First-principles data

r2SCAN+rVV10 run on clean GaN(10-10), band of the Ga-O stretch of OH bonded to Ga (one mode per cell) at the reacting site after the step H2O(g) → OH* + H* (at two bonded surface atoms (bare Ga and bare N)), computational cell 1.3 nm² in area (remark: not checked against measurements; the product may have lower forms) finished: infrared intensity per cell for polarization perpendicular to the surface = 29 km/mol
DFT-PBEsol run on α-cristobalite SiO2(101) slab bearing 4.9 single silanols (≡Si-OH) per square nanometer of surface, band of the antisymmetric N-C stretch of CH3 bonded to N (mixed with the rock of CH3 bonded to N; skeletal bend at Si bonded to C, two N and O; the lower in wavenumber of 2 such; one mode per cell) at the reacting site after the step O-H* + SiMe2(NMe2)2 → O-SiMe(NMe2)2* + CH4, computational cell 1.6 nm² in area (remark: not checked against measurements; the product may have lower forms) finished: infrared intensity per cell for polarization perpendicular to the surface = 3.0 km/mol
r2SCAN+rVV10 run on Ge(110) with a full monolayer of H in on-top sites, band of the Ge-H stretch of GeH bonded to three Ge (12 modes per cell), computational cell 1.4 nm² in area (remark: not checked against measurements; this method's intensities are noisy on Si and Ge, and weak ones by twofold or more) finished: infrared intensity per cell for polarization perpendicular to the surface = 200 km/mol
DFT-PBEsol run on β-Si3N4(0001) with 6.0 NH2 and 6.0 NH per nm², band of the N-H stretch of weakly hydrogen-bonded NH bonded to two Si (3 modes per cell) at the reacting site before the step N-H* + Hf(OMe)4 → N-Hf(OMe)3* + MeOH, 1.5 nm² cell (remark: not checked against measurements; rough, from few k-points) finished: IR intensity per cell summed over both in-plane directions = 1300 km/mol
DFT-PBEsol run on hydroxylated α-Al2O3(0001), with 15.3 bridging OH per nm², band of the O-H stretch of weakly hydrogen-bonded OH bonded to two Al (mixed with the O-H stretch of hydrogen-bonded OH bonded to two Al; one mode per cell) at the reacting site after the step O-H* + SiMe3Cl → O-SiMe3* + HCl, 1.4 nm² cell (remark: not checked against measurements; the product may have lower forms; rough, from few k-points) finished: IR intensity per cell summed over both in-plane directions = 58 km/mol
DFT-PBEsol run on 4H-SiC(11-20) covered with hydrogen except at the reacting site, band of the umbrella of SiH3 bonded to C (mixed with the bend of SiH bonded to three C; one mode per cell) at the reacting site after the step SiH4(g) → SiH3* + H* (at two bonded surface atoms (bare Si and bare C)), computational cell 1.1 nm² in area (remark: not checked against measurements; the product may have lower forms; rough, from few k-points) finished: IR intensity per cell summed over both in-plane directions = 40 km/mol
DFT-PBEsol run on Si(001)-(2×1):H surface (termination intact outside the sites involved), band of the wag of BH2 bonded to Ge and Si (mixed with the bend of SiH bonded to B and two Si; the higher in wavenumber of 2 such; one mode per cell) at the reacting site after the step BH3(g) → BH2* + H* (at the two atoms of one dimer (bare Si and bare Ge)), computational cell 2.4 nm² in area (remark: not checked against measurements; the product may have lower forms) finished: infrared intensity per cell for polarization perpendicular to the surface = 3.2 km/mol
DFT-PBEsol run on bare Ru(0001), band of the symmetric C-H stretch of CH3 bonded to Si (one mode per cell) at the reacting site before the step Cl* + SiMe3* → SiMe3Cl (earlier: SiMe3Cl dissociates at its bond to Cl), 1.0 nm² cell (remark: not checked against measurements) finished: infrared intensity per cell for polarization perpendicular to the surface = 7.6 km/mol
r2SCAN+rVV10 run on AlN(10-10) passivated with one NH2 group on every outermost Al and one H atom on every outermost N, band of the Al-N stretch of NH bonded to Al and Hf (mixed with the motion of the slab's own bonds; one mode per cell) at the reacting site after the step N-H* + Hf(NMe2)4 → N-Hf(NMe2)3* + HNMe2, computational cell 0.9 nm² in area (remark: not checked against measurements; noisy force constants; the product may have lower forms) finished: infrared intensity per cell for polarization perpendicular to the surface = 47 km/mol
rev-vdW-DF2 run on clean Si0.75Ge0.25(001)-2×1, band of the Si-H stretch of SiH bonded to Ge and two Si (one mode per cell) at the reacting site after the step GeH4(g) → GeH3* + H* (at the two atoms of one dimer (bare Si and bare Si)), computational cell 2.4 nm² in area (remark: not checked against measurements; the product may have lower forms) finished: infrared intensity per cell for polarization perpendicular to the surface = 16 km/mol
rev-vdW-DF2 run on hydroxylated (-111) face of monoclinic-phase HfO2 with singly coordinated OH at 2.3 nm⁻² and bridging OH at 2.3 nm⁻², band of the torsion of OH bonded to Hf (one mode per cell) at the reacting site before the step O-H* + ZnEt2 → O-ZnEt* + C2H6, computational cell 1.3 nm² in area (remark: not checked against measurements) finished: infrared intensity per cell for polarization perpendicular to the surface = 15 km/mol
DFT-PBEsol run on H/Si0.5Ge0.5(100)-(2×1) with two H per dimer (one on each atom), band of the Si-H stretch of SiH bonded to three Ge (one mode per cell) at the reacting site before the step Si-H* + SiMe3(NMe2) → Si-SiMe3* + HNMe2, computational cell 1.2 nm² in area (remark: not checked against measurements; one random arrangement of the alloy; rough, from few k-points) finished: IR intensity per cell summed over both in-plane directions = 18 km/mol